Computed values

With optPBE-vdW, we obtain for ordered Hf0.5Zr0.5NbSn [Fmm2] a density of states within about 0.4 eV of the Fermi energy of 0.631 states/eV per atom.